Compound & Symmetry & Method & Remark & ΔE$_f$ [eV per atom] & measured \\
\hline
Hg4SSeTe2 & Amm2 & r²SCAN+SOC & - & -0.23 & - \\
ReSeTe & No. 6 & optB88-vdW & - & 0.01 & - \\
AgLuZn & No. 189 & DFT (PBEsol) & - & -0.32 & - \\
PdAuAg & No. 107 & SOGGA11 & - & -0.07 & - \\
SnPbGe$_7$Si & No. 8 & SCAN & doubtful: it includes the strain energy of another functional's geometry & 0.11 & - \\
BeZnCd$_2$SeTe$_3$ & No. 38 & DFT (r2SCAN) & - & -0.56 & - \\
NaLaHfO$_4$ & No. 129 & MACE-MPA-0 (machine-learned potential) & - & -3.23 & - \\
L12 NbCo$_3$ & No. 221 & DFT (r2SCAN) & - & 0.00 & NbCo3 (phase not stated): formation enthalpy -14.1 kcal/mol, or -0.153 eV/atom (298 K) \\
BaPtSn$_2$ & No. 166 & hybrid DFT (HSE06) & - & -0.82 & - \\
RbRhTe$_2$ & No. 164 & DFT (r2SCAN) & - & -0.73 & - \\
YHf$_2$B$_6$ & No. 191 & DFT (LDA) & doubtful: it includes the strain energy of another functional's geometry & -1.00 & - \\
TaRuIrAl & No. 47 & DFT (LDA) & - & -0.60 & - \\
ScNiZn$_4$ & No. 187 & DFT (LDA) & - & -0.33 & - \\
Ag$_2$ZnSiS$_2$Te$_2$ & No. 42 & DFT (PBEsol) & - & -0.25 & - \\
Cd$_4$Zn$_2$S$_3$Se$_3$ & No. 156 & MACE-MPA-0 (machine-learned potential) & - & -0.65 & - \\
HfZr2MoN4 & P2/m & DFT (r2SCAN) & - & -1.53 & - \\
BeCd$_3$O$_4$ & No. 121 & r²SCAN+D3(BJ) & - & -1.57 & - \\
HP3-silicon disulfide & - & RPA@r²SCAN & - & -0.86 & SiS2 (Ibam): formation enthalpy -250.6 kJ/mol (298 K) \\
In$_3$Ga$_3$P$_4$Sb$_2$ & No. 156 & DFT (r2SCAN) & - & -0.28 & - \\
Pb$_2$CuO$_2$F$_2$ & No. 139 & r²SCAN+rVV10 & - & -1.64 & - \\
YTiF6 & Fm-3m & r²SCAN+rVV10 & - & -3.99 & - \\
Sr$_2$CP$_2$ClBr & No. 8 & DFT (PBEsol) & - & -1.10 & - \\
HfNiP & No. 187 & RPA@r²SCAN & - & -1.03 & - \\
Mg$_4$AuAl & No. 97 & PET-OMAD-S (machine-learned potential) & - & -0.25 & - \\
Mo4C3 & R3m & DFT (PBEsol) & - & -0.05 & - \\
Cu$_2$CdSiS$_4$ & No. 121 & DFT (PBEsol) & - & -0.56 & - \\
Fe$_2$SnPb & No. 44 & SevenNet-l3i5 (machine-learned potential) & - & 0.13 & - \\
Mg$_2$AsP$_7$ & No. 1 & DFT (r2SCAN) & - & -0.38 & - \\
Sc2Se3 & R-3c & DFT (LDA) & - & -1.71 & - \\
CsAgCdO2 & C2/m & rVV10 & doubtful: it includes the strain energy of another functional's geometry & -0.94 & - \\
SrRuTeO$_6$ & No. 149 & hybrid DFT (HSE06) & - & -1.60 & - \\
InB$_2$P$_2$Sb & No. 156 & BEEF-vdW & - & 0.26 & - \\